Computed values

HSE predicts that monoclinic NaSmCoWO₆ (space group P2₁) has a clamped-ion dielectric permittivity ε(∞) of 4.32, a refractive index n of 2.08, a linear birefringence of 0.059, a sub-gap reflectivity R of 0.123 and an electronic polarizability αe of 14.7 Å³ per formula unit.